First-principles data

| Crystal | System | Method | Remark | Activation barrier (from the adsorbed state) [eV] | Transition-state energy (relative to the separated reactants) [eV] | Reverse barrier [eV] |
|---|---|---|---|---|---|---|
| α-cristobalite SiO<sub>2</sub>(101) slab terminated by 4.9 single Si–OH groups per nm² of surface | etch step (*O)3Si(NH2) + HF(g) → (*O)2SiF(NH2) + *OH (HF breaking the Si-O back bond), periodic slab with a lateral area of 1.63 nm² | rev-vdW-DF2//r²SCAN+rVV10 | r2SCAN+rVV10 missed its lab check on barriers; a higher saddle may lie on the way | 1.42 | 0.61 | 0.27 |